With r2SCAN on HSE06 geometries, we obtain for the Mg-Mg pair (Mg_Al–Mg_Al) in theta-aluminum(III) oxide (charge 0, spin 1, on the Al site with 6 O at a mean 1.93 Å and the Al site with 6 O at a mean 1.93 Å, about Ci symmetry) a net spin on all the Al atoms of -0.04 electrons, a net spin on all the Mg atoms of -0.01 electrons and a net spin on all the O atoms of 2.04 electrons. With DD-PBE0 on HSE06 geometries, we obtain for the Ca-Ge pair (Ca_Al–Ge_Al) in wurtzite aluminium nitride (space group P63mc) (defect charge +1, electron spin 1/2, point symmetry ~C1) a net spin on all the Al atoms of 0.00 electrons, a net spin on all the Ca atoms of 0.05 electrons, a net spin on all the Ge atoms of 0.00 electrons and a net spin on all the N atoms of 0.95 electrons.